Simulation summary

According to r²SCAN, intermetallic Nb2V5W4 in P-1 has a total DOS at the Fermi energy calculated with SOC of 1.01 per eV per atom and a cohesive energy including spin-orbit coupling of 6.03 eV atom⁻¹. At the r²SCAN level, intermetallic CaMgAu in I4/mmm shows a total DOS at the Fermi energy calculated with SOC of 0.46 per eV per atom.